{"compound": "amorphous InGaZnO4 of low density (5.53 g/cm³)", "system": "O atom (neighbours Ga at 1.93 Å (which has 4 O), Zn at 2.01 Å (4 O), Zn at 2.08 Å (4 O), In at 2.18 Å (5 O); 2.56 Å from the defect) at an O vacancy holding two H (charge 0; as two H on metals; the missing O was bonded to 3 In and 1 Ga; nearest metals Ga at 1.9 Å, In at 2.3 Å, In at 2.4 Å, In at 2.8 Å and In at 3.6 Å)", "method": "LAK ΔSCF on r2SCAN geometries", "remark": "not checked against measurements; a learned potential made the glass; includes a lasting rearrangement of the glass", "ΔBE(O 1s) relative to the O mean in the defect-free film [eV]": -0.37}
{"compound": "(101)-oriented α-cristobalite SiO₂ with a single-silanol surface concentration of 4.9 × 10¹⁴ cm⁻²", "system": "Hf atom (in Br2HHfO; bonded to O and 2 Br, and to 2 O of the surface) of the adsorbed product of the step O-HfBr3* + H2O → O-HfBr2(OH)* + HBr (earlier: HfBr4 binds at O-H and loses Br as HBr), adsorbed at an areal density of 0.61/nm²", "method": "r2SCAN ΔSCF on r2SCAN+rVV10 geometries", "remark": "its lab check passed, but had no case like this; its calibration, in a metal, may not carry over; the product may have lower forms; less sure for a transition metal in a compound", "Hf 4f7/2 XPS binding energy referred to the vacuum level of the surface before adsorption and calibrated to a single measured peak [eV]": 22.55}